First-principles data

Ta2Nb10RhAu3 (Pmmm) was studied in DFT-r2SCAN, where its intraband plasma frequency equals 2.63 eV, its rms Fermi velocity ⟨v_F²⟩^(1/2) equals 1.82 ×10⁵ m/s, its interconnect figure of merit ρλ equals 15.1 ×10⁻¹⁶ Ω m², its lowest Drude plasma frequency equals 2.51 eV, its maximum plasma energy ħω_p equals 2.69 eV and its ρλ product along the best axis equals 14.4 ×10⁻¹⁶ Ω m².
Within r2SCAN+rVV10, Sr₄Rh₂CuZn (P6̄m2, hexagonal) is found to have an interband part of Im ε(ω) at a photon energy of 3 eV of 6.5 and an interband part of Im ε(ω) at a photon energy of 5 eV of 2.1.